Calculations on the (110) face of HfV2P (Cmcm) (slab thickness = 12.6 Å) with HSE yield a computed electronic band gap of 0.00 eV.

With SG4, we obtain for Y5CuGa4 (P4/mmm) (remark: doubtful: it includes the strain energy of another functional's geometry) a ΔH_f of -0.55 eV/atom.

With r²SCAN, we obtain for Sb substituting for Te (site 3 of 4) in BeZn3Te4 (P3m1) (1 in 16) a unit-cell parameter a of 4.216 angstrom, a c-axis lattice parameter of 14.04 angstrom, a ⟨d⟩ from the doped site to its 4 NNs of 2.544 angstrom and a relative change in volume per atom of -0.372 %.

With MACE-MPA-0 (machine-learned potential), we obtain for CoCu2Al4 (C2/m) a ΔH_f of -0.14 eV/atom.

With r2SCAN+D3(BJ)-ATM, we obtain for the (100) face of Ca4Zn3In (I4/mmm) (slab thickness = 13.0 Å) a vacuum work function of 3.17 eV.

With TM, we obtain for the (10-11) face of Pd3S2 (R32) (slab thickness = 17.5 Å) a vacuum work function of 4.81 eV.

With WC, we obtain for a neutral Rh-on-Au antisite (14-fold site) in Ca4RhAu3 (R-3m) (32-atom cell) an electronic density of states near the Fermi level (within about 0.4 eV) of 0.447 states/eV per atom.

Calculations on neutral Sb on the Pd site (site 2 of 3) in Pd5Cu2Sb (Fmmm) (vs. pure elements, 32 atoms/cell) with OFR2 (remark: doubtful: it includes the strain energy of another functional's geometry) yield an energy of formation of 0.26 eV.

With HSE, we obtain for the (10-10) face of MgCuP (P63mc) (slab thickness = 13.7 Å) (remark: doubtful: the run may have ended in a false, metastable or unconverged electronic or spin state) a vacuum work function of 4.50 eV.

With OFR2, we obtain for Sn substituting for As (next to 2 Hf and 4 La) in La4HfAs5 (I4) (1 in 15) an electronic density of states near the Fermi level (within about 0.4 eV) of 0.228 states/eV per atom.

With OFR2, we obtain for Al on the Pb site in TiPdPb (F-43m) (1 out of 8) (remark: doubtful: it includes the strain energy of another functional's geometry) an energy of substitution of -0.37 eV.

Calculations on the (010) surface of Cd4S3Se (C2/m) (9.6 Å film) with HSE (remark: doubtful) yield a computed minimum direct band gap of 0.338 eV.